Calculated properties

ωB97X-D3(BJ) predicts that the gas-phase ligand exchange CrO2Cl2 + Al(N(CH3)2)3 → CrO2(N(CH3)2)Cl + Al(N(CH3)2)2Cl has a newly formed Cr–N bond distance in product 1 of 1.75 angstrom, a Cr–N Mayer bond order in the first product (new bond) of 1.11, a Cr Hirshfeld charge (first product) of 0.68 e, an Al-Cl bond length in the second product (bond formed by the reaction) of 2.10 angstrom, a Mayer bond index for the Al-Cl bond formed in the second product of 1.13 and a Hirshfeld (stockholder) charge on the second product's Al atom of 0.57 e.